Simulation summary

Compound; Space group; System; Theory; Remark; Surface energy [J m-2]
(001)-oriented Zr₄ZnSr₂₃O₃₂ surface; Cm, no. 8; -; r2SCAN; -; 0.7
(110)-oriented CaNaSiTe₃ surface; C2/m, no. 12; -; r2SCAN; -; 0.3
Zr4Ru7Si2Sb2; Cmm2; (100) surface; PBEsol; -; 1.8
(01-1)-oriented Cd₈CuAg₁₅Ge₈Se₃₂ surface; P1, no. 1; -; r2SCAN; perhaps lowered by a distortion; 0.3
NiPt3Si4; Pm; (011) surface, no spin; PBEsol; -; 1.5
(100)-oriented Be₃Cr₃C surface; Fd-3m, no. 227; -; r2SCAN; -; 2.9
(001)-oriented Y₅Ge₄Se₁₄ surface; P1, no. 1; -; r²SCAN+rVV10; may be polar; 0.6
(20-1)-oriented RhLa₃C₄ surface; C2/m, no. 12; -; r2SCAN; -; 0.9
(0001)-oriented Al₂CuCa₂Si₃ surface; P3m1, no. 156; -; PBEsol; -; 1.0
fluorite-type CoSi2; Fm-3m; (110) surface, no spin; r2SCAN; -; 2.0
(01-3)-oriented Sn₂HfLa₂Pb₆Te₁₃ surface; P-1, no. 2; -; r²SCAN+rVV10; -; 0.4
(10-11)-oriented Ir₃Ru₂B₃ surface; P6₃/mmc, no. 194; -; r2SCAN; -; 2.5